Crystal	Space group	Method	Result
AuInI4	I-4	r²SCAN+rVV10	mean Bader atomic volume of gold 29.1 Å³; mean Bader atomic volume of indium 21.7 Å³; mean Bader atomic volume of iodine 45.6 Å³
yttrium ultraphosphate (YP5O14)	No. 1	r2SCAN	formation energy from the elements -2.53 eV/atom
Sc3AgN	Imma	r2SCAN	λ_dip (reflectance) 440 nm; reflectance R(λ_dip) 37 %
CaPbCr2O8	No. 164	r2SCAN	Cr–O nearest-neighbor distance 1.60 angstrom; Ca–O nearest-neighbor distance 2.33 angstrom; Pb–O nearest-neighbor distance 2.60 angstrom
C12H11BrN2O2S	P-1	r²SCAN+rVV10	mean Bader atomic volume of carbon 9.7 Å³; mean Bader atomic volume of hydrogen 4.8 Å³; mean Bader atomic volume of oxygen 18.2 Å³; mean Bader atomic volume of nitrogen 13.6 Å³; mean Bader atomic volume of sulfur 21.2 Å³; mean Bader atomic volume of bromine 41.8 Å³
C4H4BrN2O3Rb	P21/c	HSE06	calculated energy band gap 4.41 eV
MgCr3O9	Cc	r²SCAN+U	Cr–O nearest-neighbor distance 1.60 angstrom; Mg–O nearest-neighbor distance 2.05 angstrom
Sr2Ir3O9	I23	r2SCAN	Drude plasma energy ħΩ_p 0.91 eV; root mean square (RMS) electron velocity on the Fermi surface 2.19 ×10⁵ m/s; resistivity–mean free path product (ρλ) 142 ×10⁻¹⁶ Ω m²; transport spin polarization Pt -99 %
TlHgSnBr5	C2/c	r²SCAN+rVV10	Tl 6s orbital occupancy per atom 2.0; thallium 6s band centre (filled states only, valence band top at zero) -4.16 eV; Tl 6p orbital occupancy per atom 0.8; Hg 5d orbital occupancy per atom 10; mercury 5d band centre (filled states only, valence band top at zero) -6.58 eV; Sn 5s orbital occupancy per atom 2.0
KCoScF6	No. 149	r²SCAN+U shifted to the HSE06 gap	RI at 589 nm (polarization ⊥ c) 1.45; n (E ∥ c, λ = 589 nm) 1.42
Rh2B	No. 43	r2SCAN	Im ε_inter at ħω = 0.5 eV 107; Im ε_inter at ħω = 0.75 eV 63; Im ε_inter at ħω = 1 eV 52; Im ε_inter at ħω = 1.25 eV 41; Im ε_inter at ħω = 1.5 eV 32; Im ε_inter at ħω = 2 eV 22
LaAl2CmO6	No. 44	r2SCAN	formation energy from the elements -3.54 eV/atom